DFT results

Calculations on 1/3[11̄00](0001) slip in SiC (space group P6₃mc, No. 186) (glide set of the 6H polytype, with 10×10²⁰ valence-band holes per cubic centimetre) with LDA on r2SCAN geometries (remark: not checked against measurements) yield an unstable SFE with out-of-plane relaxation only of 2556 mJ/m² and a γ-surface energy at the full slip vector, atoms relaxed only perpendicular to the slip plane of 2.2 mJ/m².
Calculations on 1/2[11̄0](111) slip in NiSi₂ (space group Fm3̄m, No. 225) (glide-plane interlayer distance 1.58 Å, biaxially stretched by 2% parallel to the slip plane) with RPBE on r2SCAN geometries (remark: not checked against measurements) yield a γus (normal and lateral relaxation) of 689 mJ/m².